Calculated properties

reaction HI* → H* + I* on Ru(0001) precovered with 0.6 cymene per nm², 1.59 nm² cell, cymene: p-cymene; harmonic transition-state theory on RPBE//rev-vdW-DF2 (remark: the path may rise further; only an estimate, as no saddle converged); common logarithm of the rate constant of the back reaction in s⁻¹ per site, at 300 °C and unit coverages -6.3
reaction Ir(C2H4)(Cp)* → Ir(C2H4)* + (Cp)* on Ir(111); harmonic transition-state theory on rev-vdW-DF2 (remark: this method missed its lab check on barriers); common logarithm of the rate constant of the back reaction in s⁻¹ per site, at 300 °C and unit coverages 6.3